r2SCAN on r2SCAN+rVV10 geometries gives a surface Si atom (bonded to H and 2 Si, and to C of the adsorbate; 0.1 Å above the adsorbate-free surface's top heavy atom) beside reacted hexafluorobutadiene (split into C4F5 (on Si) and F (on Si)) on hydrogen-passivated Si(100)-2×1 surface with a single H on every dimer atom (θ = 0.85 nm⁻²) (remark: other products may be lower) a net Bader charge of the silicon atom in the ground state of 1.21 e and a q_Bader(Si) with the core hole (hole charge included) of 0.12 e.
r²SCAN predicts that nitrogen on the silicon site in beta-trisilicon tetranitride (charge +1, atom: Si with 4 N at 1.72 to 1.80 Å, 2.9 Å from the defect) has a net Bader charge on Si in the ground state of 3.07 e and a defect-induced change in the Bader charge on silicon of -0.01 e.